DFT results

| formula | symmetry | case | theory | result |
|---|---|---|---|---|
| WReS2Te2 | Cm | under 2 GPa | r2SCAN+D3(BJ)-ATM | V/N 20.9 Å^3/atom |
| Cd4MgZnSe4Te2 | Pmm2 | at 3 GPa | DFT (PBEsol) | K0 62 GPa |